crystal, case, functional, remark, net Cu growth per cycle (200 °C) [atoms/nm²], net Cu growth per cycle (300 °C) [atoms/nm²]
"thermal ALD of Cu on Cu(111) from Cu(hfac)2, then Al(CH3)3", "doses: 10 Pa for 2 s then 100 Pa for 10 s, with 5 s purges, hfac: hexafluoroacetylacetonate", a mean-field microkinetic model on optB88-vdW//rev-vdW-DF2 (worse than guessing on published processes), "this model missed its lab check; the precursor already loosens a ligand as it lands; the model has no sink for the precursor's carbon, so any that stays limits growth; self-limited growth, with solid C favoured", 0.23, 1.6